Crystal  Space group  Method  Formation energy [eV per atom]
W3Ag  Cmmm  PBEsol  0.32
Nb2Pt3  I4/mmm  SCAN+rVV10  -0.76